Computed values

formula, symmetry, system, theory, result
Bi4 Ni3, No. 12, +2% equibiaxial strain in (001), PBE, longest distance from Bi to its first shell of neighbours 2.868 Å; strain normal to the (001) plane -2.331 %
Bi1 Ga1 Ni2, No. 26, -2.4% uniaxial deformation along [001], PBEsol, longest distance from Bi to its first shell of neighbours 2.668 Å; mean transverse strain 1.011 %
Al4 Bi1 P2 Sb1, No. 25, -, PBEsol, longest distance from Bi to its first shell of neighbours 2.673 Å
Au2 Bi1 S4 Sb1, No. 9, +1% uniaxial deformation along [001], PBE, longest distance from Bi to its first shell of neighbours 2.908 Å; mean transverse strain -0.262 %
Ga5P2Bi3, Imm2, -3% biaxial strain in the (100) plane, PBE, longest distance from Bi to its first shell of neighbours 2.732 Å; strain normal to the (100) plane 2.146 %
Bi1 Zn1, No. 61, +3% equibiaxial strain in (001), PBEsol, longest distance from Bi to its first shell of neighbours 3.037 Å; strain normal to the (001) plane -2.959 %
Al2 Bi2 Li3, No. 12, -1% equibiaxial strain in (010), PBEsol, longest distance from Bi to its first shell of neighbours 2.968 Å; strain normal to the (010) plane 0.468 %
As1 Ba2 Bi1 Zn1, No. 46, +1.6% uniaxial deformation along [100], PBE, longest distance from Bi to its first shell of neighbours 2.916 Å; mean transverse strain -0.282 %
Bi-IV, No. 64, +1.5% equibiaxial strain in (100), PBEsol, longest distance from Bi to its first shell of neighbours 3.610 Å; strain normal to the (100) plane -1.587 %
demicheleite-(Cl) (BiSCl), -, -3% uniaxial deformation along [010], PBE+D3(BJ), longest distance from Bi to its first shell of neighbours 2.922 Å; mean transverse strain 1.066 %
Bi1 Li1 Se1 Te1, No. 31, -, PBEsol, longest distance from Bi to its first shell of neighbours 3.482 Å
monoclinic BaBiO3, No. 12, -1% uniaxial deformation along [010], r2SCAN, longest distance from Bi to its first shell of neighbours 2.308 Å; mean transverse strain 0.277 %
CuBiSCl2, Cmcm, -2% uniaxial strain along [010], PBE, longest distance from Bi to its first shell of neighbours 3.211 Å; mean transverse strain 0.502 %
Bi2 Nb1 O6, No. 61, -, r2SCAN, longest distance from Bi to its first shell of neighbours 2.768 Å